DFT results

r²SCAN run on Sc3NiCu2Al3 (space group P-62m) finished: lightness (L*) = 80, CIELAB a* = 1, colour coordinate b* = 3, metric chroma C*ab = 3